Crystal  Symmetry  Functional  Result
rhombohedral intermetallic ScZr$_2$Ru$_4$Al  R-3m, No. 166  r2SCAN  principal component of the electric field gradient at the scandium site 0.59 ×10²¹ V/m²; EFG asymmetry parameter η at the Sc site 0.00; absolute value of eQV_zz/h at the scandium nucleus 3.12 MHz; highest pure quadrupole resonance frequency of scandium 0.668 MHz; principal component of the electric field gradient at the zirconium site 0.50 ×10²¹ V/m²; EFG asymmetry parameter η at the Zr site 0.00
hexagonal intermetallic SrAgGa  P6$_3$/mmc, No. 194  r2SCAN  principal component of the electric field gradient at the gallium site 11.0 ×10²¹ V/m²; EFG asymmetry parameter η at the Ga site 0.00; absolute value of eQV_zz/h at the gallium nucleus 45.7 MHz; highest pure quadrupole resonance frequency of gallium 22.8 MHz
RbCoMnCl6  P1  r2SCAN+U+rVV10  principal component of the electric field gradient at the rubidium site -3.70 ×10²¹ V/m²; EFG asymmetry parameter η at the Rb site 0.19; absolute value of eQV_zz/h at the rubidium nucleus 11.9 MHz; highest pure quadrupole resonance frequency of rubidium 6.01 MHz; principal component of the electric field gradient at the cobalt site 8.19 ×10²¹ V/m²; EFG asymmetry parameter η at the Co site 0.53
tetragonal lanthanum cobalt palladium nitride (La$_2$CoPdN)  P4/mmm, No. 123  r2SCAN  principal component of the electric field gradient at the lanthanum site -25.9 ×10²¹ V/m²; EFG asymmetry parameter η at the La site 0.12; absolute value of eQV_zz/h at the lanthanum nucleus 129 MHz; highest pure quadrupole resonance frequency of lanthanum 27.6 MHz; principal component of the electric field gradient at the cobalt site -8.41 ×10²¹ V/m²; EFG asymmetry parameter η at the Co site 0.16